Calculated properties

With rVV10, we obtain for TeAsCl in P6$_{3}$mc (-1.2% uniaxial strain along [1-100]) (remark: without LO-TO splitting) a highest optical phonon frequency at Γ of 247 cm-1.

With PET-OMAD-S (machine-learned potential), we obtain for RuCuAl$_{4}$ in P3m1 (remark: without LO-TO splitting) a highest optical phonon frequency at Γ of 335 cm-1.

Calculations on MgCd2HgTe4 in Pm (at 2 GPa) with r2SCAN (remark: without LO-TO splitting) yield a highest optical phonon frequency at Γ of 267 cm-1.

With r2SCAN, we obtain for Hg$_{3}$Mg$_{3}$Se$_{5}$Te in P3m1 (remark: without LO-TO splitting) a highest optical phonon frequency at Γ of 316 cm-1.

Calculations on HfNbAg in P4/nmm with PBEsol (remark: without LO-TO splitting) yield a highest optical phonon frequency at Γ of 238 cm-1.

With PET-OMat-S (machine-learned potential), we obtain for ordered In$_{0.2}$Ga$_{0.6}$Al$_{0.2}$Sb in R3m (-2% biaxial strain in the (0001) plane) (remark: without LO-TO splitting) a highest optical phonon frequency at Γ of 315 cm-1.

Calculations on AuCu in Pmmn with PBEsol (remark: without LO-TO splitting) yield a highest optical phonon frequency at Γ of 217 cm-1.

Calculations on ZnIn3AsSe4 in P1 with PBEsol (remark: without LO-TO splitting) yield a highest optical phonon frequency at Γ of 230 cm-1.

With PET-OMAD-S (machine-learned potential), we obtain for Hf$_{3}$NbBi$_{2}$P$_{2}$ in P3m1 (remark: without LO-TO splitting) a highest optical phonon frequency at Γ of 406 cm-1.

With PBEsol, we obtain for Ge5C3 in R3m (on the lattice of Si5C3) (remark: without LO-TO splitting) a highest optical phonon frequency at Γ of 1051 cm-1.

Calculations on CaMn$_{2}$O$_{8}$ in P-3m1 with r²SCAN+D3(BJ) (remark: without LO-TO splitting) yield a highest optical phonon frequency at Γ of 1020 cm-1.

Calculations on PtAg$_{2}$CuAl$_{4}$ in P3m1 with SevenNet-0 (machine-learned potential) (remark: without LO-TO splitting) yield a highest optical phonon frequency at Γ of 329 cm-1.